Simulation summary

crystal; symmetry; case; method; remark; result
V_O+F near the SiO2/4H-SiC polar-face interfaces; -; a-SiO2, 0.7 Å from interface 2 with the C-terminated (000-1) face of 4H-SiC; hybrid DFT (HSE06); "one site in one model; one charge is only metastable; its depth differs with its charge; this method missed its lab check"; transition level above valence band of 4H-SiC (+1/0) -0.18 eV
amorphous indium-zinc oxide (1:1 In:Zn); -; "O atom (bonded to 2 In and 2 Zn; 3.59 Å from the defect) at an O vacancy (charge +2; the missing O was bonded to 2 In and 2 Zn; nearest metals Zn at 2.1 Å, Zn at 2.2 Å, In at 2.3 Å, In at 2.8 Å and In at 3.3 Å)"; HSE06 on r2SCAN geometries; "such values missed their lab check; a learned potential made the glass"; quadrupole coupling C_Q of ¹⁷O 3.80 MHz
wz-AlN:Ga,Lu with 12.5% Ga and 12.5% Lu as percentages of all cation sites; -; zero stress, one Al36Ga6Lu6N48 SQS supercell, coherent switching path through the planar layered-hexagonal structure; HSE06 on r2SCAN+rVV10 geometries; not checked against measurements; switching barrier 230.2 meV per formula unit
amorphous Ga-Zn oxide (Ga:Zn = 2:1); -; "Zn atom (bonded to 5 O; to 6 O without the defect; 3.51 Å from the defect) at an O vacancy holding one H (charge -1; as H on metal; the missing O was bonded to 3 Ga; nearest metals Ga at 1.7 Å, Ga at 1.8 Å, Ga at 2.2 Å, Zn at 2.9 Å and Ga at 3.1 Å)"; DFT (r2SCAN); "such values missed their lab check; a learned potential made the glass; metals trap two of the electrons"; "quadrupole coupling C_Q of ⁶⁷Zn 22.8 MHz; field-gradient asymmetry η 0.21"
F-43m GaP host with sulfur incorporated at 1.56% of the phosphorus lattice positions (3.9×10²⁰ cm⁻³); -; periodic dopants in charge state q = 0, undoped lattice parameters from r2SCAN, w/o SOC; DFT (r2SCAN); "the same calculation in HSE06 missed its lab check; the sampled k-points may miss some valleys"; "Fermi level above the valence band edge 1.976 eV; optical effective mass of the electrons 0.396 m_e; unscreened plasma energy 1.16 eV"
transition state of the gas-phase ligand exchange WH2Cp2 + TiCl4 → WHCp2Cl + TiHCl3; -; reaction path with spin multiplicity 1; ωB97X-D3(BJ); -; "W-H distance (breaking bond) 2.08 Å; W-H Mayer bond order (breaking bond) 0.18; Ti-Cl distance (breaking bond) 2.35 Å; Ti-Cl Mayer bond order (breaking bond) 0.78; W-Cl distance (forming bond) 2.87 Å; W-Cl Mayer bond order (forming bond) 0.44"
gaseous W(CO)5(PMe3)⁻; -; doublet, anion of: pentacarbonyl(trimethylphosphine)tungsten; ωB97X-D3(BJ); more diffuse functions might bind the anion more; "Hirshfeld charge on the W atom -0.05 e; least positive Hirshfeld charge on one carbonyl ligand -0.24 e; most positive Hirshfeld charge on one carbonyl ligand -0.15 e; Hirshfeld charge on the trimethylphosphine ligand 0.13 e; Hirshfeld spin population on the W atom -0.02; lowest Hirshfeld spin population on one carbonyl ligand -0.03"
otherwise H-covered Si(001)-2×1; -; reaction Si2Cl6(g) → Si2Cl5* + Cl* (dissociative adsorption) at neighbouring atoms of two dimers in one row (bare Si and bare Si), 2.36 nm² cell; transition-state theory on r2SCAN+rVV10; this method missed its lab check on barriers; "log10 of the rate constant of crossing the barrier in s⁻¹ (from the adsorbed state, 800 °C) 10.8; log10 of the rate constant of crossing the barrier in s⁻¹ (from the adsorbed state, 1000 °C) 11.0"
ZrO2:Sn (Pca2₁, Sn on 6.25% of cation sites); -; uniform switching with polar-spacer interchange, (001) film, ε_biax = 0%, one quasirandom Zr30Sn2O64 cell; HSE06 on r2SCAN+rVV10 geometries; not checked against measurements; switching barrier 36.4 meV per formula unit
Pt(111)-(2×2) with 0.25 ML of O in fcc sites; -; "C atom (in C9H15Pt; bonded to H, 2 C and Pt, and to Pt of the surface) of the adsorbed product of the step Pt(MeCp)Me3 → C9H15Pt* + H* (Pt(MeCp)Me3 dissociates at a C-H bond of the ring's methyl), at a coverage of 0.94/nm²"; PBEsol ΔSCF on r2SCAN+rVV10 geometries; "its lab check passed, but had no case like this; the program warned about the relaxation's electronic state; the product may have lower forms"; core-level C 1s binding energy (from the Fermi level, calibrated to one measured line) 284.23 eV
reaction CH2CH* → C2H2* + H* on Al-terminated D023-ZrAl3(110); -; -; harmonic transition-state theory on RPBE//rev-vdW-DF2; -; "log10 of the forward rate constant in s⁻¹ (200 °C) 2.3; log10 of the forward rate constant in s⁻¹ (300 °C) 4.1; log10 of the forward rate constant in s⁻¹ (400 °C) 5.4; log10 of the backward rate constant in s⁻¹ (300 °C, per site at unit coverages) 4.4"
aluminum nitride; -; K_Al defect; DD-RSH-CAM; -; "distance from the K atom to its nearest neighbour, N (charge 0) 2.30 Å; displacement of the K atom from the lattice site (charge 0) 0.16 Å"
amorphous gallium-zinc oxide (5:1 Ga:Zn); -; "O atom (bonded to 2 Ga and 1 Zn; 2.48 Å from the defect) at an O vacancy holding two H (charge +2; as one H on metal and a hydroxyl; the missing O was bonded to 2 Ga and 1 Zn; nearest metals Ga at 1.8 Å, Ga at 2.1 Å, Zn at 2.5 Å, Ga at 2.9 Å and Ga at 3.1 Å)"; DFT (r2SCAN); "not checked against measurements; a learned potential made the glass; without the cell's charged background, about 0.2 eV higher per unit of positive charge; with the core hole its sign may differ"; "initial-state O 1s binding-energy shift (relative to its element's mean in the defect-free film) 0.42 eV; initial-state O 1s binding-energy shift (relative to the same atom without the defect) 0.66 eV"
H3PO4-mediated Si–N bond breaking with H3O⁺ participation in the Si(NHSiH3)(NH2)2-NHSiH3 cluster model of SiN_x in aqueous media; -; associative reaction path, 1 M etchant as a preformed complex, 3 added explicit waters; r2SCAN-D4/SMD//B3LYP-D4; this method missed its lab check; "Gibbs energy of the third intermediate relative to the separated reactants (adduct, 25 °C) -60.3 kJ/mol; Gibbs energy of the fourth transition state relative to the separated reactants (Si-N breaks, 25 °C) -41.8 kJ/mol; Gibbs energy of the product complex relative to the separated reactants (25 °C) -119.0 kJ/mol"
product complex for the gas-phase ligand-exchange reaction SnCl2 + Ga(CH3)3 → Sn(CH3)Cl + Ga(CH3)2Cl; -; singlet spin state; PBE0-D3(BJ)//ωB97X-D3(BJ); not checked against measurements; enthalpy at 298 K relative to the separated reactants -107.6 kJ/mol
AlOs; Pm-3m, no. 221; Co diffusion by exchange with a vacancy, substitutional on the Os site, paired with V_Os; PBEsol on r2SCAN geometries; "the same calculation in r2SCAN missed its lab check; an upper bound"; activation energy of diffusion at a fixed vacancy concentration 2.88 eV
Si(001)-(2×1):H at an in-plane strain of +1.5%; -; neutral Te atom on Si's site, surface supercell of 2.44 nm²; r2SCAN+rVV10; -; "mean length of the Te atom's bonds to the host (in the ninth atomic layer) 2.69 Å; mean length of the Te atom's bonds to the host (in the top atomic layer, without that site's H) 2.64 Å"
SiGe:Se (F-43m, [Se] = 1.5×10²¹ cm⁻³, 6.25% of the Ge sublattice); -; ordered alloy, periodically repeated neutral dopants, lattice constants fixed at the undoped r2SCAN values, no SOC; LAK on r2SCAN geometries; "not checked against measurements; its carriers are neither clearly free nor bound"; energy of the conduction valley at L relative to the band edge (undoped host) 0.450 eV
reaction MoH2(EtCp)2* → MoH2(cyclo[C(CH2CH2)CHCHCHCH])(EtCp)* + H* on Mo(110) precovered with 9.1 H per nm²; -; A = 1.75 nm²; harmonic transition-state theory on rev-vdW-DF2; "this method missed its lab check on clean surfaces' barriers; an adsorbate's ring lies on the surface, and has nearly left its metal; may be too fast, as any rise to the separated fragments isn't counted"; "log10 of the forward rate constant in s⁻¹ (200 °C) 3.4; log10 of the forward rate constant in s⁻¹ (300 °C) 4.9; log10 of the forward rate constant in s⁻¹ (400 °C) 5.9"
tantalum nitride; P-62m, no. 189; C_i defect, another low site, C takes a site of N and pushes that atom out, C next to 5 Ta, host N displaced off the lattice sites, 0.02 Å from the nearest ideal N site, displaced host atom 3.7 Å away; DFT (r2SCAN); -; "vibrational energy ħω of C in the fixed host (lowest of three modes) 85 meV; vibrational energy ħω of C in the fixed host (middle of three modes) 87 meV; vibrational energy ħω of C in the fixed host (highest of three modes) 93 meV"
reaction Si3H8* → SiH3SiH2* + SiH3* on Ni-terminated δ-Ni2Si(100) (axes b < a < c) precovered with 13.4 Si per nm²; -; A = 1.05 nm²; r2SCAN+rVV10//rev-vdW-DF2; "the same calculation in rev-vdW-DF2 missed its lab check on clean surfaces' barriers; the surface itself rearranges"; "activation barrier from the adsorbed reactant 0.53 eV; reverse activation barrier from the separately adsorbed products 2.57 eV; energy of the transition state relative to the gas-phase reactant -0.06 eV"
short-circuited Ru(0001)/HfO2(111)/Ru(0001) capacitor with a polar Pca2_1 film; -; 6 cation planes thick, hcp Ru strained to fit the film, abrupt single-domain model, polarization counted from cubic fluorite, with 1/2 O added for each outermost cation at its top interface, polarized away from the top interface; RPBE on r2SCAN+rVV10 geometries; "not checked against measurements; includes any change in the interface's reconstruction"; energy change from the stoichiometric interface (relative to O2 at 0 K, uncorrected) -1.97 eV per O added
rutile germanium dioxide; -; Al_Ge–v_O center, charge 0, spin 1/2, about C2v symmetry, nucleus: Ge with 5 O at 1.83 to 1.90 Å, with the most spin, mean of 2 alike; PBEsol on HSE06 geometries; this charge is never the stable one; "quadrupole coupling eQVzz/h of ⁷³Ge 17.4 MHz; net spin on the atom (in its Voronoi cell) 0.202 electrons"
hafnium silicate; I4_1/amd, no. 141; substitutional vanadium impurity at the Hf site, spin magnetic moments of 0 and 1 μB in charge states +1 and 0, respectively; HISS; this method missed its lab check; "transition level above valence band (+1/0) 1.06 eV; transition level below conduction band (+1/0) 7.15 eV"